Formula & Case & Functional & Remark & Result \\
\hline
bare α-quartz SiO$_2$(0001), dangling bonds closed as Si–O–Si bridges & etch step (*O)SiF3 + Cl2(g) → *OCl + SiClF3(g) (Cl2 breaking the last Si-O back bond; once the site has reacted with 3 HF), simulation box with 1.44 nm² in-plane area & HSE06-D3(BJ)//r2SCAN+rVV10 & one edge is a state of the slab's back & calculated gap of the thin slab with its surface states (before the step) 7.43 eV; highest occupied level of the slab (before the step, relative to vacuum) -9.52 eV; lowest unoccupied level of the slab (before the step, relative to vacuum) -2.09 eV; calculated gap of the thin slab with its surface states (at the transition state) 4.60 eV; calculated gap of the thin slab with its surface states (after the step, with any gaseous product gone) 5.54 eV; highest occupied level of the slab (after the step, with any gaseous product gone, relative to vacuum) -8.55 eV \\
freestanding (110)-oriented rutile SnO$_2$ (P42/mnm) film 6 cation layers thick & 2×1 lateral cell (43 Å²), no adsorbates, 1 substitutional Zn at Sn sites and 1 V_O, dopants in the subsurface cation layer & r2SCAN+rVV10 & not checked against measurements & mean effective coordination number of Zn 5.0; mean bond length of Zn 2.035 Å; mean Bader charge of Zn 1.36 e; shortest distance from Zn to O vacancy 2.21 Å; mean change in the bond vectors far from the dopants 0.01 Å \\